aluminum arsenide (AlAs), As vacancy, charge +3, no free-carrier scattering / r²SCAN + T-matrix and Boltzmann transport (remark: this method missed its lab check on dopants that give free carriers; the defect's scattering is probably a little low; a lower structure may have been missed; this charge state may not be the stable one) / κL at 300 K with 1 × 10¹⁷ defects/cm³ 99.7 W/(m·K) / κ_lat(300 K) at a defect concentration of 1×10¹⁸ cm⁻³ 92.9 W/(m·K) / κL at 300 K with 1 × 10¹⁹ defects/cm³ 60.6 W/(m·K) / lattice thermal conductivity at 300 K for a defect concentration of 1 × 10²⁰ cm⁻³ 22.1 W/(m·K) / lattice thermal conductivity at 300 K for a defect concentration of 1 × 10²¹ cm⁻³ 6.92 W/(m·K)
additional tungsten atom in the amorphous W₅₀Si₂₀N₃₀ matrix, relaxed from the largest voids, mean over sites / r²SCAN (remark: a learned potential made the glass) / Bader effective charge of W at its stable site, positive for electron loss 0.88 e / atomic volume of W at its relaxed site from Bader analysis 13.9 Å^3 / local magnetic moment of W in the relaxed position 0.0 Bohr magnetons / nearest-neighbor distance of W in the relaxed structure 2.03 Å